With SevenNet-0+D3(BJ) (machine-learned potential), we obtain for C6H6Ga2F2O4 (P-1) a Hill shear modulus of 10.47 GPa, an aggregate Young's modulus Y (VRH) of 27.12 GPa and a VRH Poisson's ratio of 0.295.
Calculations on MoMnGe (P-62m) with PET-OMat-S (machine-learned potential) (remark: doubtful: it relaxed to a cell whose proportions differ from the given one's by over 8%) yield an E_form of -0.06 eV atom⁻¹.
Calculations on PbSnBi2 (Fm-3m) with GGA-PBEsol yield an E_form of 0.04 eV atom⁻¹.
Calculations on Ti3VCrN5 (R3m) (+2% biaxial strain in the (0001) plane, other dimensions held) with HSE yield an average DOS within approximately ±0.2 eV of the Fermi level of 0.213 states/eV per atom, a near-EF spin polarization of -28.82 % and a largest atomic spin magnetic moment of 2.558 Bohr magnetons.
With HSE, we obtain for Gd3ZrO (P-4m2) a calculated energy band gap of 0.00 eV.
Calculations on CoPtAs (F-43m) with GGA-PBEsol yield an elastic stiffness constant C12 of 195.6 GPa, an elastic stiffness constant C44 of 47.97 GPa, a largest atomic spin magnetic moment of 0.213 Bohr magnetons, a VRH Poisson's ratio of 0.452, a longitudinal wave velocity of the polycrystalline aggregate of 4.260 km/s and a speed of sound (shear waves, polycrystal) of 1.265 km/s.
Calculations on C20H16Br2 (P-1) (P = 3 GPa) with r2SCAN+D3(BJ) (remark: doubtful) yield a hole effective mass (harmonic mean over directions) of 2.469 m_e.
With HSE06+BSE, we obtain for high-pressure clinoenstatite (magnesium metasilicate) (C2/c) (+2% (100) biaxial strain, out-of-plane dimension fixed) an optical reflectance for 589 nm light of 7.561 % and a refractive index n (λ = 589 nm) of 1.758. In the lab, unstrained MgSiO3 (enstatite) shows a refractive index of 1.65 (approximate average index).
With SCAN, we obtain for HfPd2In (P4/mmm) an average DOS within approximately ±0.2 eV of the Fermi level of 0.532 states/eV per atom.
With r²SCAN, we obtain for FeGe2 (P4/mmm) (spins ferromagnetic) (remark: doubtful) an E_form of 0.14 eV atom⁻¹.
With GGA-PBEsol, we obtain for copper indium diselenide (CuInSe2) (Ima2) (Ima2 ordering) an E_form of -0.38 eV atom⁻¹. As measured, CuInSe2 (I-42d) has a formation enthalpy of -200 kJ/mol.
With GGA-PBEsol, we obtain for RhCu5 (R32) a mean atomic volume of 11.8 Å³/atom.
With SevenNet-0 (machine-learned potential), we obtain for Cd4Ag5 (I4/mmm) an E_form of -0.06 eV atom⁻¹.
Calculations on CrPSiO (Pmc21) (parallel spins) with optPBE-vdW yield an average DOS within approximately ±0.4 eV of the Fermi level of 0.340 states/eV per atom, a near-EF spin polarization of -17.18 % and a largest atomic spin magnetic moment of 3.864 Bohr magnetons.
Calculations on RaSb2O6 (P-31m) with r²SCAN yield an average electron effective mass of 0.39 m_e.
Calculations on UReB3 (P63/mmc) (+3.6% (0001) biaxial strain, out-of-plane dimension fixed) with GGA-PBEsol (remark: without LO-TO splitting) yield a top zone-centre optical mode of 849 cm^-1.
Calculations on scandium arsenide (ScAs) (P63/mmc) with r²SCAN yield an average DOS within approximately ±0.2 eV of the Fermi level of 0.138 states/eV per atom, a Hill shear modulus of 61.38 GPa, an aggregate Young's modulus Y (VRH) of 150.2 GPa, an elastic stiffness constant C11 of 153.6 GPa, an elastic stiffness constant C12 of 53.68 GPa and an elastic stiffness constant C13 of 50.45 GPa.
Calculations on ZrCo2NiSi5 (P3m1) with r²SCAN yield a mean atomic volume of 13.9 Å³/atom.
With HSE, we obtain for SnGeCSi5 (P222) (uniaxial strain ε = +3% along [001]) an average DOS within approximately ±0.2 eV of the Fermi level of 0.059 states/eV per atom.
With LDA+SOC, we obtain for InAlPAs (P3m1) a hole effective mass (harmonic mean over directions) of 0.133 m_e.
With DFT-LDA, we obtain for FeB-type titanium monosilicide (Pnma) ([010], [001] shear strain component = +3%) a calculated energy band gap of 0.00 eV. When unstrained TiSi (Pnma) is measured, the band gap is 0 eV (metallic, no gap).
With rev-vdW-DF2, we obtain for carbon ditelluride (CTe2) (Pbcn) a ΔE (vs. Pa-3 phase) of -2.03 meV/atom.
Calculations on TiSn2NbSe8 (P3m1) (-3% (0001) biaxial strain, out-of-plane dimension fixed) with r2SCAN+rVV10 yield an average DOS within approximately ±0.4 eV of the Fermi level of 0.262 states/eV per atom, an elastic strain energy of 22.17 meV/atom and an average in-plane stress (tensile positive) of -5.211 GPa.
Calculations on Pb2CdS2Se (C2/m) with PET-MAD-S 1.6 (machine-learned potential) yield an E_form of -0.69 eV atom⁻¹.